Computed values

HfP₂S₆ in P4₂/m; r²SCAN; rms displacement along one axis at 298 K (Hf) 0.108 Å; rms displacement along one axis at 298 K (P) 0.106 Å; rms displacement along one axis at 298 K (S) 0.128 Å
CaAg2V4O12 in P4/nbm; r²SCAN; rms displacement along one axis at 298 K (Ag) 0.119 Å; rms displacement along one axis at 298 K (Ca) 0.093 Å; rms displacement along one axis at 298 K (V) 0.088 Å; rms displacement along one axis at 298 K (O) 0.113 Å
Sc3S in Cmcm; r²SCAN; rms displacement along one axis at 298 K (Sc) 0.083 Å; rms displacement along one axis at 298 K (S) 0.087 Å
SrGaO(BO3) in Pccn; r²SCAN; rms displacement along one axis at 298 K (Sr) 0.093 Å; rms displacement along one axis at 298 K (Ga) 0.085 Å; rms displacement along one axis at 298 K (B) 0.095 Å; rms displacement along one axis at 298 K (O) 0.111 Å
HfNi₂Si₂ in I4/mmm; r²SCAN; rms displacement along one axis at 298 K (Hf) 0.068 Å; rms displacement along one axis at 298 K (Ni) 0.070 Å; rms displacement along one axis at 298 K (Si) 0.067 Å
AgAlTeS in Cc; r2SCAN+rVV10; rms displacement along one axis at 298 K (Ag) 0.170 Å; rms displacement along one axis at 298 K (Al) 0.113 Å; rms displacement along one axis at 298 K (Te) 0.120 Å; rms displacement along one axis at 298 K (S) 0.119 Å
Sr₂Np₂O₇ in P2₁/m; r²SCAN; rms displacement along one axis at 298 K (Sr) 0.084 Å; rms displacement along one axis at 298 K (Np) 0.063 Å; rms displacement along one axis at 298 K (O) 0.096 Å
Ca₂Bi₂O₂S₃ in C2/m; r²SCAN; rms displacement along one axis at 298 K (Ca) 0.097 Å; rms displacement along one axis at 298 K (Bi) 0.093 Å; rms displacement along one axis at 298 K (O) 0.097 Å; rms displacement along one axis at 298 K (S) 0.124 Å
CuCoF₇ in Imma; r2SCAN+U; rms displacement along one axis at 298 K (Cu) 0.096 Å; rms displacement along one axis at 298 K (Co) 0.102 Å; rms displacement along one axis at 298 K (F) 0.137 Å
Ag₂CuTaS₄ in Pmn2₁; r²SCAN; rms displacement along one axis at 298 K (Ag) 0.190 Å; rms displacement along one axis at 298 K (Cu) 0.155 Å; rms displacement along one axis at 298 K (Ta) 0.107 Å; rms displacement along one axis at 298 K (S) 0.133 Å
Mg3Ta6O11 in P-3m1; r²SCAN; rms displacement along one axis at 298 K (Mg) 0.068 Å; rms displacement along one axis at 298 K (Ta) 0.048 Å; rms displacement along one axis at 298 K (O) 0.067 Å
tantalum(IV) selenide (TaSe₂) in R3̄m; r2SCAN+rVV10; rms displacement along one axis at 298 K (Ta) 0.082 Å; rms displacement along one axis at 298 K (Se) 0.080 Å
Ba₂Zn₂As₃ in C2/m; r2SCAN+rVV10; rms displacement along one axis at 298 K (Ba) 0.097 Å; rms displacement along one axis at 298 K (Zn) 0.110 Å; rms displacement along one axis at 298 K (As) 0.093 Å
MnIn₄SnS₈ in R3m; r²SCAN; rms displacement along one axis at 298 K (Mn) 0.113 Å; rms displacement along one axis at 298 K (In) 0.112 Å; rms displacement along one axis at 298 K (Sn) 0.103 Å; rms displacement along one axis at 298 K (S) 0.105 Å
Zr₂Se₃S₃ in Pm; r2SCAN+rVV10; rms displacement along one axis at 298 K (Zr) 0.083 Å; rms displacement along one axis at 298 K (Se) 0.091 Å; rms displacement along one axis at 298 K (S) 0.106 Å
Sr₃NiPtO₆ in R3̄c; r2SCAN+U; rms displacement along one axis at 298 K (Sr) 0.075 Å; rms displacement along one axis at 298 K (Ni) 0.083 Å; rms displacement along one axis at 298 K (Pt) 0.054 Å; rms displacement along one axis at 298 K (O) 0.084 Å